Simulation summary

Ag5Cu3 (Pmm2); DFT (PBEsol); lattice constant a: 2.816 Å; lattice constant b: 5.691 Å; lattice constant c: 7.350 Å
Ti5Mo3N4 (Pmm2), Bi substituting for Mo (site 1 of 3), 1 in 6; r2SCAN+SOC; density of states within about 0.4 eV of the Fermi level: 0.608 states/eV per atom
L12 TaRh3 (Pm-3m); optB88-vdW; density of states within about 0.4 eV of the Fermi level: 0.621 states/eV per atom
Au4Si (C222_1), (001) slab, 11.7 Å thick film; DFT (PBEsol); calculated band gap: 0.00 eV
BaCaCdAs2 (Cmc21), (110) surface, 8.6 Å film; hybrid DFT (HSE06); mean distance to the nearest neighbour: 2.813 Å; distance between the film's outermost nuclei: 7.698 Å; shortest distance between two atoms: 2.603 Å
Pb7S5Se2 (C2/m), Bi substituting for Pb (site 1 of 4), 1 in 21; MACE-MPA-0 (machine-learned potential); substitution energy: 0.55 eV
KNaCd2Sb2 (P-3m1); hybrid DFT (HSE06); calculated widest gap near the Fermi level: 0.577 eV; calculated gap between filled and empty levels: 0.577 eV
InGaAlAs3 (P3m1), (11-20) slab, 6.2 Å thick film; GW (G₀W₀@r2SCAN); calculated smallest direct gap: 1.713 eV
Nb3CN2 (P2_1); MACE-MPA-0 (machine-learned potential) (remark: without LO-TO splitting); highest zone-center phonon frequency: 599 cm⁻¹
Ba3HfFe2O9 (P-3m1), neutral O interstitial, 30-atom cell; DFT (PBEsol) (remark: doubtful: the moment doesn't fit the electron count, so bands are partly filled on this k-mesh); net spin moment of the cell: 13.89 μB; largest spin moment on one atom: 2.965 μB
VMo4Ir5 (P4/mmm), (110) slab, 7.7 Å thick film; DFT (PBEsol); surface energy: 3.50 J/m²
ordered Ga0.8Al0.2P0.6Sb0.4 (Cm), Pb_{Ga} center (site 2 of 4), 1 out of 12; DFT (r2SCAN); substitution energy: 1.90 eV
Ti5Nb (P2/m); DFT (r2SCAN); volume: 17.4 Å³ per atom
CaV2O5 (P2_1/m), P_{O} center (next to 3 V), 1 out of 20; hybrid DFT (HSE06); calculated widest gap near the Fermi level: 1.994 eV; calculated gap between filled and empty levels: 1.994 eV; net spin moment of the cell: 1 μB; largest spin moment on one atom: 0.777 μB
Pb3STeSe (C2/m); DFT (PBEsol); transverse speed of sound in a polycrystal: 1.856 km/s; elastic Debye temperature: 200.0 K
ordered Sc2Se1.5Te0.25S1.25 (P2/m); rev-vdW-DF2 (remark: doubtful); mean electron effective mass: 0.63 electron masses
ordered CoSe1.75S0.25 (R3); SCAN; calculated band gap: 0.00 eV
Ba3Ru2NiO9 (P-3m1), neutral Ba vacancy (site 2 of 2), 30-atom cell; DFT (r2SCAN) (remark: not the ground state); mean outward shift of the defect site's first shell of neighbours: 0.018 Å; largest shift of a host atom: 0.089 Å
Zn4STe3 (P3m1), Au substituting for Zn (site 4 of 4), 1 in 16; MACE-MPA-0 (machine-learned potential); substitution energy: 1.24 eV
Ba3Au2Ge4, film, in (001) orientation,, slab thickness of about 9 Å, indexed in the ordered cell, Ba atoms nearest the surface replaced with La; DFT (r2SCAN); calculated band gap: 0.00 eV
ordered Mg0.5Cd0.5O (Pmmn), (100) slab, 9.4 Å thick film; hybrid DFT (HSE06); mean distance to the nearest neighbour: 2.074 Å; distance between the film's outermost nuclei: 7.812 Å; shortest distance between two atoms: 1.950 Å
Ca3Au2Zn9 (C2/m); r2SCAN+SOC; density of states within about 0.4 eV of the Fermi level: 0.366 states/eV per atom
NbAu4 (I4/mmm), (101) slab, 5.7 Å thick film; SOGGA; density of states within about 0.2 eV of the Fermi level: 0.509 states/eV per atom
Pd11PtAl4 (Amm2); PET-OMat-S (machine-learned potential); volume: 14.9 Å³ per atom
MnAl (Pm-3m), (110) slab, 18.5 Å thick film; LDA (VWN); density of states within about 0.2 eV of the Fermi level: 1.087 states/eV per atom; spin polarisation near the Fermi level: -56.29 %; largest spin moment on one atom: 3.316 μB
CaSc4Ga5 (P4/mmm), (110) slab, 9.5 Å thick film; r2SCAN+D3(BJ)-ATM+SOC; surface energy: 1.23 J/m²
Fe4PtNi3 (R3m); EAM (force field); volume: 11.7 Å³ per atom
Ti4CuBi2 (I4/mcm); optPBE-vdW; density of states within about 0.4 eV of the Fermi level: 1.276 states/eV per atom
Ti2MnFePt2Ga2 (P-4m2), vanadium replacing Mn, 1 out of 4; DFT (r2SCAN) (remark: doubtful); density of states within about 0.4 eV of the Fermi level: 0.621 states/eV per atom; spin polarisation near the Fermi level: -24.30 %; net spin moment of the cell: 20.03 μB; largest spin moment on one atom: 3.722 μB
Pb4CdS5 (Immm); hybrid DFT (HSE06); volume: 25.3 Å³ per atom
Hf2TiS2Se4 (P-3m1), neutral V_{S} center, 36-atom supercell, elemental reference states; DFT (r2SCAN) (remark: doubtful: it includes the strain energy of another functional's geometry); formation energy: 2.29 eV
BaHg2 (Imma); DFT (r2SCAN); lattice constant a: 5.193 Å; lattice constant b: 8.143 Å; lattice constant c: 8.934 Å; density: 9.468 g/cm³; mean distance to the nearest neighbour: 3.188 Å; shortest distance between two atoms: 2.997 Å